[transition-state theory on HSE06-D3(BJ)//r2SCAN+rVV10] H/Ge(111) at a coverage of one H on every top-layer Ge atom, etch step (*Ge)3GeH + NF2(g) → (*Ge)3Ge• + NHF2(g) (NF2• taking H), lateral cell size: 1.25 nm² (remark: this method missed its lab check on barriers; semilocal DFT tends to lower or remove radicals' barriers): log10 of the rate of crossing the barrier in s⁻¹ (from the gas at 1 Torr, per free site, 25 °C) = -1.9, log10 of the rate of crossing the barrier in s⁻¹ (from the gas at 1 Torr, per free site, 250 °C) = 0.1, log10 of the rate of crossing the barrier in s⁻¹ (from the gas at 1 Torr, per free site, 600 °C) = 1.3
[transition-state theory on rev-vdW-DF2//r2SCAN+rVV10] H-terminated (110) face of diamond, reaction NH2(g) + H* → NH3(g) (abstraction by a radical) at a surface C atom, 1.07 nm² simulation cell (remark: r2SCAN+rVV10 missed its lab check on barriers): log10 of the rate of crossing the barrier in s⁻¹ (from the gas at 1 Torr, per free site, 700 °C) = 4.8, log10 of the rate of crossing the barrier in s⁻¹ (from the gas at 1 Torr, per free site, 900 °C) = 4.7, log10 of the rate of crossing the barrier in s⁻¹ (from the gas at 1 Torr, per free site, 1100 °C) = 4.7
[transition-state theory on r2SCAN+rVV10] β-ZrF4(100) with one ZrF4 adunit, ligand transfer F* + B(CH3)3 → CH3* + BF(CH3)2, which hands CH3 to the added Zr atom (originally bonded to 6 F), in-plane supercell area: 1.54 nm2 (remark: this method missed its lab check on barriers; a lower path may exist; the products lie above the transition state): log10 of the rate of crossing the barrier in s⁻¹ (from the gas at 1 Torr, per free site, 150 °C) = -4.1, log10 of the rate of crossing the barrier in s⁻¹ (from the gas at 1 Torr, per free site, 250 °C) = -3.5, log10 of the rate of crossing the barrier in s⁻¹ (from the gas at 1 Torr, per free site, 350 °C) = -3.1, log10 of the rate constant of crossing the barrier in s⁻¹ (from the adsorbed state, 150 °C) = 4.4, log10 of the rate constant of crossing the barrier in s⁻¹ (from the adsorbed state, 250 °C) = 5.7, log10 of the rate constant of crossing the barrier in s⁻¹ (from the adsorbed state, 350 °C) = 6.5
[transition-state theory on ωB97M-V//r2SCAN+rVV10] α-cristobalite SiO2(101) with 4.9 Q3 silanols (single Si-OH) per nm², reaction O-Fe(C5H5)* + HCOOH → O-Fe(O2CH)* + CpH (co-reactant's ligand exchange; following O-H* + FeCp2 → O-Fe(C5H5)* + CpH; the grafted Fe is bonded to one O and one OH of the surface), 1.63 nm² simulation cell (remark: r2SCAN+rVV10 missed its lab check on barriers): log10 of the rate of crossing the barrier in s⁻¹ (from the gas at 1 Torr, per free site, 100 °C) = 4.2, log10 of the rate of crossing the barrier in s⁻¹ (from the gas at 1 Torr, per free site, 200 °C) = 3.5, log10 of the rate of crossing the barrier in s⁻¹ (from the gas at 1 Torr, per free site, 300 °C) = 3.0, log10 of the rate of crossing the barrier in s⁻¹ (from the gas at 1 Torr, per free site, 400 °C) = 2.7, log10 of the rate constant of crossing the barrier in s⁻¹ (from the adsorbed state, 100 °C) = 4.9, log10 of the rate constant of crossing the barrier in s⁻¹ (from the adsorbed state, 200 °C) = 6.6
[transition-state theory on HSE06-D3(BJ)//r2SCAN+rVV10] amorphous Si3N4 with 4.3 NH2 and 4.3 NH per nm², etch step (*N)2(*NH)Si(NH2) + HF(g) → (*N)(*NH)SiF(NH2) + *NH (HF breaking the Si-N back bond (to *N)), at the Si that starts bonded to N at 1.71, N at 1.71, N at 1.81 and N at 1.85 Å, whose 1.85 Å bond breaks, 1.16 nm² cell (remark: r2SCAN+rVV10 missed its lab check on barriers; a higher saddle may lie on the way; its edge-sharing tetrahedra may be unusually reactive; one patch of a glass that a learned potential made; one site of one small amorphous model; the surface is metastable, as it has a lower form): log10 of the rate of crossing the barrier in s⁻¹ (from the gas at 1 Torr, per free site, 250 °C) = -3.1, log10 of the rate of crossing the barrier in s⁻¹ (from the gas at 1 Torr, per free site, 600 °C) = -0.7, log10 of the rate constant of crossing the barrier in s⁻¹ (from the adsorbed state, 25 °C) = -11.8, log10 of the rate constant of crossing the barrier in s⁻¹ (from the adsorbed state, 250 °C) = -1.1, log10 of the rate constant of crossing the barrier in s⁻¹ (from the adsorbed state, 600 °C) = 4.5
[transition-state theory on HSE06-D3(BJ)//r2SCAN+rVV10] H/GaN(0001), with the reaction site excluded from the H coverage, reaction GeH4(g) + NH2* → NH(GeH3)* + H2(g) (exchange with a surface group; the two bonds swap partners) at a surface Ga atom, H on 3 of every 4 surface atoms, including a neighbouring Ga, 1.05 nm² slab cell (remark: not checked against measurements; the surface rearranged as it relaxed): log10 of the rate of crossing the barrier in s⁻¹ (from the gas at 1 Torr, per free site, 700 °C) = 2.9, log10 of the rate of crossing the barrier in s⁻¹ (from the gas at 1 Torr, per free site, 900 °C) = 2.9, log10 of the rate of crossing the barrier in s⁻¹ (from the gas at 1 Torr, per free site, 1100 °C) = 2.9, log10 of the rate constant of crossing the barrier in s⁻¹ (from an intermediate, 700 °C) = 6.0, log10 of the rate constant of crossing the barrier in s⁻¹ (from an intermediate, 900 °C) = 7.2, log10 of the rate constant of crossing the barrier in s⁻¹ (from an intermediate, 1100 °C) = 8.0
[transition-state theory on RPBE//r2SCAN+rVV10] clean GaSb(110), reaction SbH3(g) → SbH2* + H* (dissociative adsorption; SbH2 goes to the Ga atom and H to the Sb atom) at two bonded surface atoms (bare Ga and bare Sb), 1.58 nm² cell (remark: r2SCAN+rVV10 missed its lab check on barriers): log10 of the rate of crossing the barrier in s⁻¹ (from the gas at 1 Torr, per free site, 400 °C) = -3.3, log10 of the rate of crossing the barrier in s⁻¹ (from the gas at 1 Torr, per free site, 550 °C) = -2.2, log10 of the rate of crossing the barrier in s⁻¹ (from the gas at 1 Torr, per free site, 700 °C) = -1.4
[transition-state theory on RPBE//r2SCAN+rVV10] amorphous InGaZnO4 surface with 6.9 OH groups per square nanometer, reaction O-H* + SiHCl3 → O-SiHCl2* + HCl (first ligand exchange), computational cell spanning 1.16 nm^2 (remark: r2SCAN+rVV10 missed its lab check on barriers; a higher saddle may lie on the way; one patch of a glass that a learned potential made): log10 of the rate of crossing the barrier in s⁻¹ (from the gas at 1 Torr, per free site, 200 °C) = -4.4, log10 of the rate of crossing the barrier in s⁻¹ (from the gas at 1 Torr, per free site, 300 °C) = -3.5, log10 of the rate of crossing the barrier in s⁻¹ (from the gas at 1 Torr, per free site, 400 °C) = -2.8
[transition-state theory on HSE06-D3(BJ)//r2SCAN+rVV10] bare amorphous Al2O3, etch step CH2F2(g) → CH2F (on 1 Al and 1 O) + F (on 1 Al) (CH2F2 breaking its C-F bond), 1.11 nm² cell (remark: not checked against measurements; one patch of a glass that a learned potential made): log10 of the rate of crossing the barrier in s⁻¹ (from the gas at 1 Torr, per free site, 25 °C) = -8.8, log10 of the rate of crossing the barrier in s⁻¹ (from the gas at 1 Torr, per free site, 250 °C) = -4.3, log10 of the rate of crossing the barrier in s⁻¹ (from the gas at 1 Torr, per free site, 600 °C) = -1.7, log10 of the rate constant of crossing the barrier in s⁻¹ (from the adsorbed state, 25 °C) = -8.2, log10 of the rate constant of crossing the barrier in s⁻¹ (from the adsorbed state, 250 °C) = 0.7, log10 of the rate constant of crossing the barrier in s⁻¹ (from the adsorbed state, 600 °C) = 5.5
[transition-state theory on RPBE//r2SCAN+rVV10] Si0.5Ge0.5(100)-(2×1), with one Cl on each dimer atom, etch step H(g) → H (on the site's neighbour Si), with the surface's Si-Si parted (the first reaction of H• near the Ge-Si back bond of (*Ge)(*Si)(*SiCl)GeCl), near the site: one Si that starts bonded to Si at 2.35, Si at 2.37, Si at 2.38 and Ge at 2.41 Å, 1.22 nm² cell (remark: r2SCAN+rVV10 missed its lab check on barriers; another bond may react more easily; one random arrangement of the alloy; semilocal DFT tends to lower or remove radicals' barriers; the saddle may be that of another motion): log10 of the rate of crossing the barrier in s⁻¹ (from the gas at 1 Torr, per free site, 25 °C) = 1.5, log10 of the rate of crossing the barrier in s⁻¹ (from the gas at 1 Torr, per free site, 250 °C) = 3.1, log10 of the rate of crossing the barrier in s⁻¹ (from the gas at 1 Torr, per free site, 600 °C) = 4.0
[transition-state theory on rev-vdW-DF2//r2SCAN+rVV10] otherwise clean InN(10-10) surface, reaction NH3(g) + C2H5* → NH2* + C2H6(g) (exchange with a surface group; the molecule's H atom bonds to the surface group's C atom, and the rest of the molecule stays on the surface) at a surface In atom, next to an H-covered N atom, in-plane cell area 1.61 nm² (remark: not checked against measurements; the barrier may be largely the molecule's release from another site): log10 of the rate of crossing the barrier in s⁻¹ (from the gas at 1 Torr, per free site, 400 °C) = 1.1, log10 of the rate of crossing the barrier in s⁻¹ (from the gas at 1 Torr, per free site, 550 °C) = 1.3, log10 of the rate of crossing the barrier in s⁻¹ (from the gas at 1 Torr, per free site, 700 °C) = 1.5, log10 of the rate constant of crossing the barrier in s⁻¹ (from the adsorbed state, 400 °C) = 2.3, log10 of the rate constant of crossing the barrier in s⁻¹ (from the adsorbed state, 550 °C) = 4.3, log10 of the rate constant of crossing the barrier in s⁻¹ (from the adsorbed state, 700 °C) = 5.6
[transition-state theory on rev-vdW-DF2//r2SCAN+rVV10] LaF3(0001), ligand transfer F* + SiF2Cl2 → Cl* + SiF3Cl, which hands Cl to a top La atom (originally bonded to 9 F), 1.33 nm² cell (remark: r2SCAN+rVV10 missed its lab check on barriers; a higher saddle may lie on the way; other bonds change too; the saddle covers only a later part of the step): log10 of the rate of crossing the barrier in s⁻¹ (from the gas at 1 Torr, per free site, 150 °C) = 2.1, log10 of the rate of crossing the barrier in s⁻¹ (from the gas at 1 Torr, per free site, 250 °C) = 1.7, log10 of the rate of crossing the barrier in s⁻¹ (from the gas at 1 Torr, per free site, 350 °C) = 1.5, log10 of the rate constant of crossing the barrier in s⁻¹ (from the adsorbed state, 150 °C) = 7.9, log10 of the rate constant of crossing the barrier in s⁻¹ (from the adsorbed state, 250 °C) = 8.8, log10 of the rate constant of crossing the barrier in s⁻¹ (from the adsorbed state, 350 °C) = 9.4
[transition-state theory on HSE06-D3(BJ)//r2SCAN+rVV10] hydrogen-passivated germanium (001) surface with 2×1 periodicity, reaction Si2H6(g) + H* → Si2H5* + H2(g) (exchange with a surface group; the molecule's Si atom gives one of its own H atoms to the leaving group, and takes the surface's) at a surface Sn atom next to Ge, 2.56 nm² simulation cell (remark: not checked against measurements): log10 of the rate of crossing the barrier in s⁻¹ (from the gas at 1 Torr, per free site, 300 °C) = -11.5, log10 of the rate of crossing the barrier in s⁻¹ (from the gas at 1 Torr, per free site, 400 °C) = -9.2, log10 of the rate of crossing the barrier in s⁻¹ (from the gas at 1 Torr, per free site, 500 °C) = -7.5, log10 of the rate constant of crossing the barrier in s⁻¹ (from the adsorbed state, 300 °C) = -5.1, log10 of the rate constant of crossing the barrier in s⁻¹ (from the adsorbed state, 400 °C) = -2.2, log10 of the rate constant of crossing the barrier in s⁻¹ (from the adsorbed state, 500 °C) = -0.1
[transition-state theory on r2SCAN+rVV10] Si(111):Cl with one Cl per top Si, etch step Cl(g) → Cl (on the site's own Si), with the surface's Si-Si and Si-Si (the named bond) parted, and Si-Cl formed (the first reaction of Cl• near the Si-Si back bond of (*Si)2SiCl2; once the site has reacted with 1 Cl2), in-plane supercell area: 1.15 nm2 (remark: this method missed its lab check on barriers; an adsorbed atom starts beneath the surface; another bond may react more easily; includes the strain of a crowded layer; semilocal DFT tends to lower or remove radicals' barriers; without the halogen atom's spin-orbit coupling): log10 of the rate of crossing the barrier in s⁻¹ (from the gas at 1 Torr, per free site, 600 °C) = 4.7
[transition-state theory on HSE06-D3(BJ)//r2SCAN+rVV10] monolayer MoSe2, etch step ClF3(g) → ClF2 (near the surface, with no covalent bond to it) + F (on 1 Se), where the ClF2 is held as an anion (ClF3 breaking its Cl-F bond), 1.51 nm² cell (remark: not checked against measurements): log10 of the rate of crossing the barrier in s⁻¹ (from the gas at 1 Torr, per free site, 25 °C) = 0.2, log10 of the rate of crossing the barrier in s⁻¹ (from the gas at 1 Torr, per free site, 250 °C) = 1.1, log10 of the rate of crossing the barrier in s⁻¹ (from the gas at 1 Torr, per free site, 600 °C) = 1.8, log10 of the rate constant of crossing the barrier in s⁻¹ (from the adsorbed state, 25 °C) = 6.0, log10 of the rate constant of crossing the barrier in s⁻¹ (from the adsorbed state, 250 °C) = 8.9, log10 of the rate constant of crossing the barrier in s⁻¹ (from the adsorbed state, 600 °C) = 10.5
[transition-state theory on ωB97M-V//r2SCAN+rVV10] clean InAs(110), reaction GeH4(g) → GeH3* + H* (dissociative adsorption; GeH3 goes to the In atom and H to the As atom) at two bonded surface atoms (bare In and bare As), 1.57 nm² cell (remark: r2SCAN+rVV10 missed its lab check on barriers): log10 of the rate of crossing the barrier in s⁻¹ (from the gas at 1 Torr, per free site, 400 °C) = -5.4, log10 of the rate of crossing the barrier in s⁻¹ (from the gas at 1 Torr, per free site, 550 °C) = -3.7, log10 of the rate of crossing the barrier in s⁻¹ (from the gas at 1 Torr, per free site, 700 °C) = -2.5, log10 of the rate constant of crossing the barrier in s⁻¹ (from the adsorbed state, 400 °C) = 1.2, log10 of the rate constant of crossing the barrier in s⁻¹ (from the adsorbed state, 550 °C) = 3.3, log10 of the rate constant of crossing the barrier in s⁻¹ (from the adsorbed state, 700 °C) = 4.7
[transition-state theory on rev-vdW-DF2//r2SCAN+rVV10] clean InP (110), reaction H2Se(g) → SeH* + H* (dissociative adsorption; SeH goes to the In atom and H to the P atom) at two bonded surface atoms (bare In and bare P), 1.47 nm² simulation cell (remark: r2SCAN+rVV10 missed its lab check on barriers): log10 of the rate of crossing the barrier in s⁻¹ (from the gas at 1 Torr, per free site, 400 °C) = 3.6, log10 of the rate of crossing the barrier in s⁻¹ (from the gas at 1 Torr, per free site, 550 °C) = 3.5, log10 of the rate of crossing the barrier in s⁻¹ (from the gas at 1 Torr, per free site, 700 °C) = 3.4, log10 of the rate constant of crossing the barrier in s⁻¹ (from the adsorbed state, 400 °C) = 8.5, log10 of the rate constant of crossing the barrier in s⁻¹ (from the adsorbed state, 550 °C) = 9.3, log10 of the rate constant of crossing the barrier in s⁻¹ (from the adsorbed state, 700 °C) = 9.9
[transition-state theory on RPBE//r2SCAN+rVV10] LaCl3 (10-10), ligand transfer Cl* + Zn(C2H5)2 → C2H5* + ZnCl(C2H5), which hands C2H5 to a top La atom (originally bonded to 8 Cl), in-plane supercell area: 1.96 nm2 (remark: r2SCAN+rVV10 missed its lab check on barriers; a lower path may exist): log10 of the rate of crossing the barrier in s⁻¹ (from the gas at 1 Torr, per free site, 150 °C) = -16.3, log10 of the rate of crossing the barrier in s⁻¹ (from the gas at 1 Torr, per free site, 250 °C) = -13.1, log10 of the rate of crossing the barrier in s⁻¹ (from the gas at 1 Torr, per free site, 350 °C) = -10.8
[transition-state theory on r2SCAN+rVV10] AlN(10-10) surface terminated by one OH per top-layer Al and one H per top-layer N, reaction O-H* + Si2Cl6 → O-Si(SiCl3)Cl2* + HCl (first ligand exchange; SiCl3 = trichlorosilyl), 0.93 nm² simulation cell (remark: this method missed its lab check on barriers; a barrierless path may exist; a lower path may exist): log10 of the rate of crossing the barrier in s⁻¹ (from the gas at 1 Torr, per free site, 100 °C) = 1.8, log10 of the rate of crossing the barrier in s⁻¹ (from the gas at 1 Torr, per free site, 200 °C) = 1.3, log10 of the rate of crossing the barrier in s⁻¹ (from the gas at 1 Torr, per free site, 300 °C) = 1.0, log10 of the rate of crossing the barrier in s⁻¹ (from the gas at 1 Torr, per free site, 400 °C) = 0.8, log10 of the rate constant of crossing the barrier in s⁻¹ (from the adsorbed state, 100 °C) = 6.3, log10 of the rate constant of crossing the barrier in s⁻¹ (from the adsorbed state, 200 °C) = 7.5
[transition-state theory on RPBE//r2SCAN+rVV10] (111)A-oriented GaAs with a clean 2×2 surface, reaction Sb(CH3)3(g) → Sb(CH3)2* + CH3* (dissociative adsorption; Sb(CH3)2 goes to the Ga atom and CH3 to the As atom) at two bonded surface atoms (bare Ga and bare As), 1.66 nm² simulation cell (remark: r2SCAN+rVV10 missed its lab check on barriers; a structure isn't fully relaxed): log10 of the rate of crossing the barrier in s⁻¹ (from the gas at 1 Torr, per free site, 400 °C) = -17.5, log10 of the rate of crossing the barrier in s⁻¹ (from the gas at 1 Torr, per free site, 550 °C) = -14.0, log10 of the rate of crossing the barrier in s⁻¹ (from the gas at 1 Torr, per free site, 700 °C) = -11.5